First-principles data

crystal	system	functional	closest Ti-Cu approach [Å]	net Bader charge of the Ti solute atom [e]	expansion normal to the boundary relative to the clean boundary [Å]
fcc Cu Σ5(001) twist GB with Ti solute	substitutional at Cu site, 1.56 solute atoms/nm²	DFT (r2SCAN)	2.65	1.41	0.07